{"compound": "Si4O5N2 on Si(001)", "system": "Si dangling bond (backed by three Si, a model of the Pb1 centre) near the interface, 1.0 Å into the Si from interface 2, total charge 0, reaction: Si-H + HF → Si-F + H2", "method": "r2SCAN + transition-state theory with a kT/h prefactor", "remark": "one path at one site in one model; not checked against measurements", "log10 of the ZPE-corrected forward rate constant in s⁻¹ at 125 °C": -2.3, "log10 of the ZPE-corrected forward rate constant in s⁻¹ at 400 °C": 4.2, "log10 kr (s⁻¹, ZPE-corrected, T = 125 °C)": -9.8, "log10 kr (s⁻¹, ZPE-corrected, T = 400 °C)": -0.3}
{"compound": "O vacancy near the interface of nitrided SiO2 on Si(001)", "system": "1.2 Å into the amorphous SiO2 from interface 1, total charge 0, reaction: Si-Si + H2 → Si-H + H-Si", "method": "RPBE + transition-state theory with a kT/h prefactor", "remark": "one path at one site in one model; not checked against measurements", "log10 of the ZPE-corrected forward rate constant in s⁻¹ at 125 °C": -19.7, "log10 of the ZPE-corrected forward rate constant in s⁻¹ at 400 °C": -6.1, "log10 kr (s⁻¹, ZPE-corrected, T = 125 °C)": -10.0, "log10 kr (s⁻¹, ZPE-corrected, T = 400 °C)": -0.4}
{"compound": "near-interfacial V_O in an amorphous Al2O3/InGaZnO4 bilayer, both layers amorphous", "system": "6.4 Å into the amorphous InGaZnO4 from interface 1, total charge +2, reaction: H in the O vacancy + H on a nearby anion → the vacancy + H2", "method": "HSE06 + transition-state theory with a kT/h prefactor", "remark": "one path at one site in one model; may include a change elsewhere in the stack; not checked against measurements", "log10 of the ZPE-corrected forward rate constant in s⁻¹ at 125 °C": 7.3, "log10 of the ZPE-corrected forward rate constant in s⁻¹ at 400 °C": 9.8, "log10 kr (s⁻¹, ZPE-corrected, T = 125 °C)": 7.8, "log10 kr (s⁻¹, ZPE-corrected, T = 400 °C)": 10.1}
{"compound": "Si_3≡C• defect near the interface of SiO2 on the polar faces of 4H-SiC", "system": "0.8 Å into the 4H-SiC from interface 2, the C face, (000-1), of 4H-SiC against SiO2, total charge +1, reaction: among the atoms of C-H + H in a bond of the channel, a step that breaks C-H and Si-H and forms C-H and C-Si", "method": "HSE06 + transition-state theory with a kT/h prefactor", "remark": "one path at one site in one model; a more direct path may be much lower; the reactants have a lower arrangement; this method missed its lab check", "log10 of the ZPE-corrected forward rate constant in s⁻¹ at 125 °C": 5.6, "log10 of the ZPE-corrected forward rate constant in s⁻¹ at 400 °C": 8.8}